{"compound": "HfZrO₄ (hafnium zirconate)", "space_group": "P2₁", "system": "point defect V_Hf⁰, cell size N_atoms = 24", "method": "GGA-PBEsol", "average outward displacement of the defect's nearest neighbors [Å]": 0.224, "displacement d_max of the most displaced host atom [Å]": 0.827}
{"compound": "Sn₅Ge₄Si", "space_group": "Cm", "system": "point defect In_Sn (site 3 of 5), sublattice concentration 1/15", "method": "GGA-PBEsol", "DOS near EF (about ±0.4 eV) [states/eV per atom]": 0.116}
{"compound": "SnMg₂O₂Se₂", "space_group": "Cm", "method": "SevenNet-l3i5 (machine-learned potential)", "cell volume per atom [A^3/atom]": 22.4}
{"compound": "corundum-type dirhodium trioxide", "measured": "a = 5.11, c = 13.83 Å (D5_1 type (corundum)), density 8.2 g/cm³ (rhombohedral)", "method": "GGA-PBE", "a [Å]": 5.204, "lattice parameter c [Å]": 14.10, "mass per unit volume [g/cm3]": 7.648, "nearest-neighbor distance averaged over all atoms [Å]": 2.060, "shortest interatomic distance [Å]": 2.060}